Simulation summary

orthorhombic antipolar HfO2 (space group No. 61, Pbca) containing calcium on 3.12% of its cation sites and charge-balancing oxygen vacancies on 1.56% of its O sites, clamped to the polar phase's (111) plane at +1% biaxial strain, in its own lowest orientation, one quasi-random Hf31CaO63 cell by r²SCAN+rVV10 (remark: not checked against measurements) → shortest lattice parameter of the pseudocubic cell 5.031 Å, intermediate axis length of the pseudocubic unit cell 5.085 Å, longest cell edge in the pseudocubic setting 5.255 Å
TiSi (space group Pnma), free-standing 0.18 nm thick (010) film, 1 atomic layer, 300 K, current along [001] by RPBE on rescaled r²SCAN geometries (remark: not checked against measurements; partly reconstructed from the ideal cut; functionals differ widely on its moments; gapped, so only thermal carriers conduct and the value is very unsure) → width-normalized ballistic conductance 0.0780 G₀/nm, ballistic electrical conductance divided by cross-section area 0.0330 ×10¹⁵ S/m², Sharvin conductance per unit area relative to the bulk value 0.140, conductivity ratio σ/σ_bulk assuming equal, constant relaxation times 0.0782
hydrogen interstitial defect in a-In-Ga-O, In/Ga = 3/1, 180-atom sample no. 1, Fermi level at the conduction band minimum, against ½H2 by r2SCAN (remark: a learned potential made the glass; the activation energy is too high, to judge by measurements) → combined formation (lowest) and long-range migration energy, E_f + Eb, in the +1 charge state -0.25 eV
dissociation of adsorbed CH3N into adsorbed CH2N and H on Ni(111) by RPBE//rev-vdW-DF2 → forward activation barrier from the adsorbed reactant 1.04 eV